First-principles data

crystal; symmetry; system; functional; result
CuSb3(PO4)6; No. 146; at 600 K; DFT-r2SCAN; "lattice thermal conductivity 1.3 W/m-K; lattice thermal conductivity κ_pure of isotopically pure material 1.3 W/m-K; lattice thermal conductivity at a grain size of 100 nm 1.3 W/m-K; lattice component of thermal diffusivity 0.48 mm²/s; constant-volume heat capacity 2.76 MJ/(m³ K); specific-heat-weighted anharmonic phonon linewidth in percent of frequency 5.5"
BaAgSF; P4/nmm; holes; HSE06 with spin–orbit coupling; "absolute Seebeck coefficient S(T = 900 K) at doping level N = 1e+18 cm⁻³ 724 μV K⁻¹; absolute Seebeck coefficient S(T = 900 K) at doping level N = 1e+19 cm⁻³ 525 μV K⁻¹; absolute Seebeck coefficient S(T = 900 K) at doping level N = 1e+20 cm⁻³ 327 μV K⁻¹; absolute Seebeck coefficient S(T = 900 K) at doping level N = 1e+21 cm⁻³ 132 μV K⁻¹"
6H-ZnSe; P63mc; -; DFT-r2SCAN; "largest component of the Pockels tensor 2.79 pm/V; largest EO figure of merit n³r 45.1 pm/V; maximum n³r/ε with ε along the applied field 4.74 pm/V"
MgTi2O5; No. 36; at 300 K; DFT-r2SCAN; "50% thermal conductivity accumulation frequency 73 cm⁻¹; 90% thermal conductivity accumulation frequency 267 cm⁻¹"